Computed values

With r2SCAN on HSE06 geometries, we obtain for the V(Y)-H(i) associate in cubic Y2O3 (Ia-3) (charge state -1, total spin 1/2, Y site with CN = 6 (avg. Y–O 2.28 Å), point group ≈ C1) (remark: this charge is never the stable one) a total hydrogen spin population of 0.00 electrons, a total oxygen spin population of 1.03 electrons and a total yttrium spin population of -0.03 electrons.
With HSE06, we obtain for the Ti(Hf)-H(i) associate in HfO2 (Pca2_1) (q = -3, S = 1, approximate C1 symmetry) (remark: the electron may be partly the host's own) a total hydrogen spin population of 0.02 electrons, a total hafnium spin population of 0.07 electrons, a total oxygen spin population of 0.22 electrons and a total titanium spin population of 1.68 electrons.
With r2SCAN on HSE06 geometries, we obtain for the Si(Hf)-H(i) associate in zircon-type HfSiO4 (q = +2, S = 1/2, approximately C1 symmetry) a total hydrogen spin population of 0.00 electrons, a total hafnium spin population of -0.02 electrons, a total oxygen spin population of 1.03 electrons and a total silicon spin population of -0.02 electrons.